DFT results

According to PBEsol+U, MnSe (space group R-3m) (+2% (0001) biaxial strain) (remark: doubtful: it includes the strain energy of another functional's geometry) has an E$_{strained}$ − E$_{unstrained}$ of 1.528 meV per atom.

At the PET-OMAD-S (machine-learned potential) level, HfWTi$_2$Si$_4$ (space group Pm) (+2% uniaxial deformation along [010]) shows an E$_{strained}$ − E$_{unstrained}$ of 3.565 meV per atom and an applied uniaxial stress (σ > 0 for tension) of 3.525 GPa.

At the SevenNet-0 (machine-learned potential) level, SrVBi$_2$ (space group I4/mmm) (-0.5% (001) biaxial strain) shows an E$_{strained}$ − E$_{unstrained}$ of 0.351 meV per atom and an average in-plane normal stress (+ tensile, − compressive) of -0.376 GPa.

At the PET-OMAD-S (machine-learned potential) level, Mg2GaVP4 (space group I-4) (-1% biaxial strain in the (100) plane) shows an E$_{strained}$ − E$_{unstrained}$ of 0.877 meV per atom and an average in-plane normal stress (+ tensile, − compressive) of -0.640 GPa.

According to DFT (PBEsol), LiScTe4 (space group P21/c) (+0.75% shear strain between [010] and [001]) has an E$_{strained}$ − E$_{unstrained}$ of 0.051 meV per atom and a τ of 0.090 GPa.

At the DFT (PBEsol) level, MgZn5O6 (space group P31m) (+2% biaxial strain in the (10-10) plane) shows an E$_{strained}$ − E$_{unstrained}$ of 5.304 meV per atom and an average in-plane normal stress (+ tensile, − compressive) of 3.823 GPa.

At the PW91 level, Cu$_7$Zn (space group P2/m) (+1.6% (001) biaxial strain, out-of-plane dimension fixed) (remark: doubtful: it includes the strain energy of another functional's geometry) shows an E$_{strained}$ − E$_{unstrained}$ of 7.447 meV per atom.

According to PET-MAD-S 1.6 (machine-learned potential), NaNO$_2$ (space group Imm2) ([001]–[100] shear strain: +4.5%) has an E$_{strained}$ − E$_{unstrained}$ of 0.706 meV per atom and a τ of 0.334 GPa.

According to PET-OMat-S (machine-learned potential), ordered Hf$_{0.5}$Ti$_{0.5}$B (space group P2$_1$/m) (-0.5% (001) biaxial strain) has an E$_{strained}$ − E$_{unstrained}$ of 0.795 meV per atom and an average in-plane normal stress (+ tensile, − compressive) of -2.180 GPa.

At the EAM (force field) level, AuCuAl$_4$ (space group Cccm) (+2.4% strain along [100], no Poisson relaxation) shows an E$_{strained}$ − E$_{unstrained}$ of 3.048 meV per atom and an applied uniaxial stress (σ > 0 for tension) of 2.343 GPa.

According to DFT (PBE), BaFe2PbO6 (space group P4/mmm) (-2.4% biaxial strain in the (001) plane, other dimensions held) (remark: doubtful) has an E$_{strained}$ − E$_{unstrained}$ of 15.60 meV per atom.

According to WC, ZrTiO4 (space group I-4m2) (+4.5% biaxial strain in the (001) plane, other dimensions held) has an E$_{strained}$ − E$_{unstrained}$ of 63.88 meV per atom and an average in-plane normal stress (+ tensile, − compressive) of 15.88 GPa.

At the SevenNet-0 (machine-learned potential) level, BaSrTi2O6 (space group P4/mmm) (+3% shear strain between [110] and [001]) shows an E$_{strained}$ − E$_{unstrained}$ of 2.048 meV per atom and a τ of 2.686 GPa.

According to r2SCANh, HfGe$_2$SiO$_8$ (space group Pm) (-1.6% (001) biaxial strain) (remark: doubtful: it includes the strain energy of another functional's geometry) has an E$_{strained}$ − E$_{unstrained}$ of 2.667 meV per atom.

At the PET-OMat-S (machine-learned potential) level, ordered Hf$_{0.5}$Zr$_{0.5}$N (space group P-6m2) (+2.25% (10-10) biaxial strain) shows an E$_{strained}$ − E$_{unstrained}$ of 18.00 meV per atom and an average in-plane normal stress (+ tensile, − compressive) of 10.46 GPa.

At the PET-MAD-S 1.6 (machine-learned potential) level, SiGe2C (space group P-4m2) (+1.5% uniaxial strain along [100]) shows an E$_{strained}$ − E$_{unstrained}$ of 1.749 meV per atom and an applied uniaxial stress (σ > 0 for tension) of 2.349 GPa.

At the PET-MAD-S 1.6 (machine-learned potential) level, PtRhAl$_4$ (space group P4/mmm) (+3% uniaxial deformation along [100]) shows an E$_{strained}$ − E$_{unstrained}$ of 10.57 meV per atom and an applied uniaxial stress (σ > 0 for tension) of 6.533 GPa.

At the MACE-MPA-0 (machine-learned potential) level, CSi7 (space group Pm) (-4.5% uniaxial strain along [100], other dimensions held) shows an E$_{strained}$ − E$_{unstrained}$ of 20.01 meV per atom and an applied uniaxial stress (σ > 0 for tension) of -8.244 GPa.

At the PET-OMat-S (machine-learned potential) level, ordered PbS$_{0.75}$Se$_{0.25}$ (space group R-3m) (-1% (0001) biaxial strain) shows an E$_{strained}$ − E$_{unstrained}$ of 1.055 meV per atom and an average in-plane normal stress (+ tensile, − compressive) of -0.623 GPa.

At the GFN1-xTB (tight binding) level, WS$_2$ (space group P6$_3$/mmc) (+1.5% (0001) biaxial strain) shows an E$_{strained}$ − E$_{unstrained}$ of 5.536 meV per atom and an average in-plane normal stress (+ tensile, − compressive) of 3.381 GPa.

According to PET-OMat-S (machine-learned potential), Zn3InAlO6 (space group R3m) (+2% biaxial strain in the (0001) plane, other dimensions held) has an E$_{strained}$ − E$_{unstrained}$ of 9.260 meV per atom and an average in-plane normal stress (+ tensile, − compressive) of 5.936 GPa.

According to PET-OMat-S (machine-learned potential), SnSi$_5$Ge$_6$ (space group Pm) ([010]–[100] shear strain: +5.4%) has an E$_{strained}$ − E$_{unstrained}$ of 10.18 meV per atom and a τ of 2.590 GPa.

At the PET-OMat-S (machine-learned potential) level, LiPbTiH$_6$ (space group F-43m) (-1% (001) biaxial strain) shows an E$_{strained}$ − E$_{unstrained}$ of 0.543 meV per atom and an average in-plane normal stress (+ tensile, − compressive) of -0.756 GPa.

At the DFT (PBE) level, Pd$_5$Hg (space group P3m1) (+1% (11-20) biaxial strain, out-of-plane dimension fixed) shows an E$_{strained}$ − E$_{unstrained}$ of 3.248 meV per atom and an average in-plane normal stress (+ tensile, − compressive) of 3.026 GPa.